Task: estimate the PBEsol result for A15 Zr3Sn (remark: doubtful).
Answer: bulk resistivity at room temperature 87 uOhm cm

Task: estimate the r2SCAN result for AgAl3 (Pmmm, orthorhombic).
Answer: bulk resistivity at room temperature 6 uOhm cm